Computed values

AlB2-type yttrium diboride(11-21) surface (P6/mmm) by r²SCAN => γ_surf 1.86 J/m^2